Calculated properties

Q: What does HISS give for a defect pair of an aluminum-on-hafnium substitution and the hydrogen interstitial (Al_Hf–H_i) in monoclinic hafnium(IV) oxide (N↑ − N↓ equivalent to 1 μB at q = -1 and 0 μB at q = -2, higher-lying local minimum at q = -2) (remark: one charge is never the lowest (negative U); a lower electronic state was found; depends on the cell's size; such barriers missed their lab check, and real ones can be far lower)?
A: The ΔEb for electron capture, q = -1 (classical, from potential energy curves along the configuration coordinate) is 0.21 eV and the Marcus barrier for electron capture in charge state -1 is 0.20 eV.